Simulation summary

| formula | functional | remark | E$_a$ from the adsorbed reactant [eV] |
|---|---|---|---|
| surface reaction cyclo[BBB](ads) → BBB(ads) on Ru(0001) | r2SCAN+rVV10//rev-vdW-DF2 | the same calculation in rev-vdW-DF2 missed its lab check | 0.14 |
| surface reaction CH$_2$CH_ads → CH$_2$_ads + CH_ads over Mo(321) | rev-vdW-DF2 | this method missed its lab check; the barrier may be too low, as DFT didn't follow the whole path | 0.80 |